DFT results

formula	space group	case	theory	lattice constant a [Å]	lattice constant b [Å]	lattice constant c [Å]	mean distance from the doped site to its 6 nearest neighbours [Å]	change in volume per atom [%]
MgAl2O4	Cmcm	Pt substituting for Mg, 1 in 6	HSE06	2.782	9.192	9.506	2.229	2.307